{"compound": "Sm2Rh6BC", "space_group": "Fm-3m, cubic", "method": "PBEsol+U", "calculated energy band gap [eV]": 0.00}
{"compound": "Te2O3F2", "space_group": "P-1, triclinic", "system": "+2% biaxial strain in the (001) plane", "method": "rVV10", "lowest ω_opt(Γ) (< 0 if imaginary) [1/cm]": 67.56}